DFT results

According to RPBE//rev-vdW-DF2, the elementary step Rh(acac)3* → Rh(CH3C(O)CHC(CH2)O)(acac)2* + H* on Rh(211) with 4.5 Si nm⁻² preadsorbed (1.78 nm² cell, acac: acetylacetonate) (remark: the reactant is unbound in this method, so this means little) has an activation barrier from the adsorbed reactant of 0.64 eV.